First-principles data

* gas-phase abstraction Si(CH3)3(N(CH3)2) + O → Si(CH2)(CH3)2(N(CH3)2) + OH: ωB97M-V//ωB97X-D3(BJ) (remark: this method missed its lab check on activation energies) activation enthalpy at 298 K relative to the separated reactants on the triplet surface 13.2 kJ/mol
* bare molybdenum (110) substrate, band of the antisymmetric C-H stretch of CH3 bonded to Al (2 modes per cell) at the reacting site after the step AlMe2(OiPr) → AlMe(OiPr)* + Me*, 1.1 nm² cell: PBEsol (remark: such values missed their lab check in r2SCAN+rVV10; the product may have lower forms) ω_harm (intensity-weighted mean) 3032 cm⁻¹
* NH2/NH-terminated β-Si3N4(0001) (6.0 NH2 nm⁻², 6.0 NH nm⁻²), band of the umbrella of CH3 bonded to C (one mode per cell) at the reacting site after the step N-H* + Si(nPr)(OMe)3 → N-Si(nPr)(OMe)2* + MeOH, 1.5 nm² cell: r²SCAN+rVV10 (remark: not checked against measurements; the product may have lower forms) out-of-plane IR intensity per cell 1.4 km/mol
* V2AlC (space group P63/mmc), Sn migration by the interstitial mechanism: r2SCAN m_Sn, lowest-energy state 0 μ_B, ground-state relaxation volume 21.3 Å3, closest Sn-V contact in the lowest-energy structure 2.72 Å, closest Sn-Al contact in the lowest-energy structure 2.94 Å
* reaction Ni(iPr-dad)2(g) + 2 SiH3N(CH3)2(g) → NiSi2(s) + 2 iPr-dad(g) + 2 CH3CN(g) + 6 H2(g), iPr-dad: 1,4-diisopropyl-1,4-diazabutadiene: ωB97M-V with measured sublimation enthalpies and rev-vdW-DF2's formation energy of the solid (remark: this method missed its lab check) change in enthalpy on reaction, ΔH, at 298 K 1.68 eV
* a regular Hf atom (as a self-trapping site) near the interface of amorphous HfO2 on amorphous InGaZn4O7, 0.6 Å into the amorphous HfO2 from interface 1, at a site bonded to 5 O, Fermi level at the VBM of amorphous InGaZn4O7: HISS (remark: one site in one model; not checked against measurements) formation energy referenced to the neutral as-built site, charge state 0 0.00 eV
* clean Si0.5Ge0.5(100)-p(2×2) with buckled dimers, surface Ge atom (bonded to Si and 2 Ge, and to C of the adsorbate; 0.5 Å below the adsorbate-free surface's top heavy atom) beside intact adsorbed C2H4, coverage 0.82 per nm²: PBEsol ΔSCF on r²SCAN+rVV10 geometries (remark: one random arrangement of the alloy; a 3p hole stands in for the 3d one) BE(Ge 3d5/2) relative to E_vac of the surface prior to adsorption (single-line experimental calibration) 33.91 eV, germanium 3d5/2 core-electron binding energy shift (ΔCEBE) from the same level in the substrate -0.01 eV
* hexagonal VN (space group P-6m2, hexagonal), palladium substituting for nitrogen: r2SCAN (remark: not checked against measurements) defect formation energy of dissolved Pd, chemical potentials set by bulk Pd and N2 9.91 eV
* an intermediate of the gas-phase protolysis PtF5I + HI → PtF4I2 + HF, triplet, whose only reacting bonds are the old Pt-F and the new H-F: ωB97X-D3(BJ) scissile Pt–F bond distance 2.34 Å, Mayer bond order (MBO) of the Pt–F bond cleaved during the reaction 0.17, scissile H–I bond distance 5.12 Å, Mayer bond order (MBO) of the H–I bond cleaved during the reaction 0.00, distance between the Pt and I atoms that become bonded in the reaction 3.43 Å, MBO(Pt–I) for the bond formed during the reaction 0.00
* amorphous HfO2 with 6.7 F atoms/nm², C atom (bonded to 2 H, C and Al; C-C 1.54 Å, C-Al 1.96 Å) of intact adsorbed AlEt3, coverage 0.84 per nm²: r²SCAN on r²SCAN+rVV10 geometries (remark: one small patch, and a learned potential made the glass; the surface is metastable, as it has a lower form) atoms-in-molecules (AIM) charge on C in the ground state -0.68 e, Bader atomic charge q(C) in the core-hole final state, hole charge counted -1.32 e, gain in QTAIM electron population of the adsorbate due to the core hole (exaggerates the charge transfer) 0.12
* SiH2I2* → SiHI2* + H* on a CoSi(100) slab (Co/Si-terminated) with a preadsorbed EtCp coverage of 1.9 nm⁻², 1.56 nm² cell: optB88-vdW//rev-vdW-DF2 (remark: the same calculation in rev-vdW-DF2 missed its lab check on clean surfaces' barriers) reverse reaction barrier with respect to separately adsorbed products 0.31 eV, saddle-point energy with respect to the gaseous reactant -2.12 eV
* Sc in place of one Ru atom 0.8 Å below the stepped Ru(10-15) surface: rev-vdW-DF2 vertical position of Sc above the clean surface's outermost atoms -0.25 Å, off-site relaxation distance of scandium 0.55 Å, d_min(Sc–Ru) 2.73 Å, Bader net atomic charge Q(Sc) 1.39 e, largest shift in a host atom's position 0.07 Å
* α-cristobalite SiO2(101) with a single-silanol density of 4.9 nm⁻², band of the antisymmetric deformation of CH3 bonded to C (6 modes per cell) at the reacting site after the step O-H* + Hf(OEt)4 → O-Hf(OEt)3* + EtOH, 1.6 nm² cell: r²SCAN+rVV10 (remark: such values missed their lab check in r2SCAN+rVV10; the product may have lower forms) ω_harm (intensity-weighted mean) 1473 cm⁻¹, ν̃_harm with H replaced by ²H 1059 cm⁻¹
* α-Al2O3, ruthenium interstitial defect, charge +1, spin 1/2, about Ci symmetry: DD-PBE0 on HSE06 geometries N↑ − N↓ summed over all Al atoms -0.01 electrons, N↑ − N↓ summed over all O atoms 0.23 electrons, N↑ − N↓ summed over all Ru atoms 0.78 electrons
* ring fragment cyclo[C(CHCH3)CHCHCHCH] on Ni/Si-terminated NiSi(010), axes b < a < c: RPBE//rev-vdW-DF2 (remark: the same calculation in rev-vdW-DF2 missed its lab check) chemisorption or physisorption energy (negative if bound) -1.50 eV, ΔEf [CH4(g)/H2(g) reference] 7.54 eV
* 4H-SiC, vacancy–titanium defect pair (V_{C}–Ti_{Si}), 4H polytype, charge +2, on the C site with 4 Si at 1.88 to 1.90 Å and the Si site with 4 C at 1.88 to 1.89 Å: r2SCAN (remark: such values missed their lab check) initial-state C 1s ΔBE referenced to the defect-free host (1 atom, distance to defect center 2.5 Å, algebraic minimum over 2 nonequivalent sites at that distance) 0.60 eV, C 1s BE(defective) − BE(pristine), initial state only, 2-atom mean for the higher-valued of 2 kinds of site at 2.5 Å from the defect centre 0.68 eV, defect-induced change in the 1s binding energy of one carbon atom 2.9 Å from the center of the defect (initial-state model, relative to the perfect crystal) 1.36 eV, initial-state C 1s core-level binding energy shift relative to the pristine crystal, averaged over 2 atoms at 3.2 Å from the defect center (lower value of 2 inequivalent site types at that distance) 1.06 eV, C 1s BE(defective) − BE(pristine), initial state only, 2-atom mean for the higher-valued of 2 kinds of site at 3.2 Å from the defect centre 1.14 eV, mean initial-state C 1s binding energy shift of 2 atoms at 3.8 Å from the defect centre, relative to the pristine crystal 0.98 eV